Calculated properties

amorphous InGaZnO4, O atom (neighbours Ga at 1.88 Å (which has 4 O), Ga at 1.91 Å (4 O), Zn at 2.05 Å (4 O), Zn at 2.23 Å (4 O); 2.73 Å from the defect) at an O vacancy holding two H (charge 0; as two H on metals; the missing O was bonded to 2 Ga and 1 Zn; nearest metals Ga at 1.9 Å, Zn at 2.1 Å, Ga at 2.5 Å, Ga at 3.1 Å and Zn at 3.4 Å) by DFT (r2SCAN) (remark: not checked against measurements; a learned potential made the glass; with the core hole its sign may differ) -> initial-state O 1s binding-energy shift (relative to its element's mean in the defect-free film) 1.21 eV, initial-state O 1s binding-energy shift (relative to the same atom without the defect) 0.61 eV